crystal  system  theory  remark  result
monovacancy on the (310) surface of bcc molybdenum  in a larger cell of 156 sites, ideal cut  RPBE  not checked against measurements  energy of formation relative to the bulk 0.22 eV
fluorine incorporated in place of oxygen in an amorphous oxide of In, Ga and Zn in the atomic ratio 10:1:1  at an O site originally bonded to In at 2.09 Å, In at 2.15 Å, In at 2.26 Å, In at 2.42 Å, Fermi level at the conduction band minimum, against ½F2 and ½O2  HSE06  a learned potential made the glass; not checked against measurements; one site in one model; in a larger cell the conduction band may take its electrons  formation energy of the defect in the -1 charge state 1.19 eV
Hf(HN(CH3)2)(N(CH3)2)3(NH2) adsorbed on Hf/N-terminated HfN(100)  -  optB88-vdW//rev-vdW-DF2  the same calculation in rev-vdW-DF2 missed its lab check; the program warned about an electronic state  reaction energy to form it from solid hafnium and gaseous CH<sub>4</sub>, NH<sub>3</sub> and H<sub>2</sub> 0.49 eV
Cl on O's site in amorphous In-Ga-Zn oxide (In:Ga:Zn = 1:4:1)  at an O site originally bonded to Ga at 1.88 Å, Ga at 1.89 Å, Ga at 2.00 Å, Fermi level at the conduction band minimum, against ½Cl2 and ½O2  r2SCAN  a learned potential made the glass; not checked against measurements; one site in one model; may include the glass's own relaxation; includes a lasting rearrangement of the glass  formation energy of the defect in the +1 charge state 2.40 eV
NiOCp adsorbed on Ni(111)  -  optB88-vdW//rev-vdW-DF2  the same calculation in rev-vdW-DF2 missed its lab check  reaction energy to form it from solid nickel and gaseous CH<sub>4</sub>, H<sub>2</sub>O and H<sub>2</sub> 5.17 eV
interstitial O in amorphous In-Ga oxide (In:Ga = 1:5)  at a site where it rests at charge 0 as a peroxide ion, with O bonded to Ga at 1.96 Å, Ga at 1.98 Å, and O bonded to In at 2.06 Å, In at 2.26 Å, Fermi level at the conduction band minimum, against ½O2  HSE06 (relaxed in HSE06)  a learned potential made the glass; not checked against measurements, and a related check on crystals missed; one site in one model  formation energy of the defect in the 0 charge state 1.10 eV; formation energy of the defect in the -1 charge state 0.10 eV; formation energy of the defect in the -2 charge state -1.74 eV
the W adatom on bcc W(321)  in a larger cell of 144 sites, ideal cut  RPBE  not checked against measurements  energy of formation relative to the bulk 0.65 eV
one added water molecule (whole or as two hydroxyls) in amorphous In-Zn oxide (In:Zn = 2:1)  at a site beside a void where it rests at charge 0 as two hydroxyls, with O bonded to Zn at 1.99 Å, In at 2.29 Å, In at 2.33 Å, and O bonded to Zn at 1.94 Å, Zn at 2.06 Å, In at 2.37 Å, Fermi level at the conduction band minimum, against water vapour  r2SCAN  a learned potential made the glass; not checked against measurements, and a related check on crystals missed; without dispersion; one site in one model; includes a lasting rearrangement of the glass  formation energy of the defect in the 0 charge state -1.25 eV
CHC(ads) on O-precovered Ir(211) with an O areal density of 5.5 × 10^14 cm⁻²  1.09 nm² cell  RPBE//rev-vdW-DF2  the same calculation in rev-vdW-DF2 missed its lab check on clean surfaces  ΔE<sub>f</sub> [CH<sub>4</sub>(g)/H<sub>2</sub>(g) reference] 2.56 eV; ΔΔE_ads vs. clean surface (positive = weaker binding) 0.31 eV
MoO(NH<sub>3</sub>)Cl<sub>3</sub> on β-Mo<sub>2</sub>N(001) with both Mo and N atoms in the terminating layer  -  rev-vdW-DF2  this method missed its lab check  formation energy (reference states: Mo(s), HCl(g), NH<sub>3</sub>(g), H<sub>2</sub>O(g), H<sub>2</sub>(g)) -7.26 eV
SiH2SiH2 adsorbed on Si-terminated NbSi2(10-12)  -  RPBE//rev-vdW-DF2  the same calculation in rev-vdW-DF2 missed its lab check; an adsorbate has partly split  ΔE<sub>f</sub> [SiH<sub>4</sub>(g)/H<sub>2</sub>(g) reference] -0.83 eV
fluorine interstitial (F_i) in amorphous In-Ga oxide with In:Ga = 3:1  at a site where it rests at charge -1 as a fluoride ion, with F bonded to Ga at 2.02 Å, In at 2.40 Å, In at 2.43 Å, Fermi level at the conduction band minimum, against ½F2  HISS  a learned potential made the glass; not checked against measurements; one site in one model  formation energy of the defect in the -1 charge state -3.09 eV
TaH/ε-TaN(10-11) (N-terminated surface)  -  RPBE//rev-vdW-DF2  the same calculation in rev-vdW-DF2 missed its lab check  formation energy with respect to solid Ta and gas-phase H<sub>2</sub> 0.71 eV
surface-bound CH<sub>3</sub>C(C)CH<sub>2</sub> on aluminum-terminated RuAl(100)  -  rev-vdW-DF2  this method missed its lab check  ΔE<sub>f</sub> [CH<sub>4</sub>(g)/H<sub>2</sub>(g) reference] 4.03 eV
N(CH<sub>3</sub>)<sub>2</sub> adsorbed at the Ni-terminated (100) face of δ-Ni<sub>2</sub>Si, with axes b < a < c  -  r²SCAN+rVV10//rev-vdW-DF2  the same calculation in rev-vdW-DF2 missed its lab check  formation energy w.r.t. CH<sub>4</sub>(g) + NH<sub>3</sub>(g) + H<sub>2</sub>(g) 1.08 eV
N vacancy close to the interface between SiO<sub>2</sub> and the underlying Si<sub>3</sub>N<sub>4</sub>  1.8 Å into the amorphous Si3N4 from interface 1, at a site bonded to 3 Si, Fermi level at the VBM of amorphous Si3N4, against N2 molecules  r2SCAN  one site in one model; the defect moves or rebonds away from this site; not checked against measurements  formation energy, charge state +1 2.73 eV; formation energy, charge state 0 4.48 eV